formula & symmetry & functional & result \\
\hline
Ca3Ni3Cu & Cmcm & r2SCAN & elastic constant C44 30.2 GPa; elastic constant C55 33.4 GPa; elastic constant C66 29.7 GPa \\
hexagonal Al3CoGe2Y3 & P-62m, hexagonal & r2SCAN & σ_abs/V for a small spherical nanoparticle in water at λ = 400–700 nm 9.7 μm²/μm³; σ_abs/V for a small spherical nanoparticle in water at λ = 700–1350 nm 3.4 μm²/μm³ \\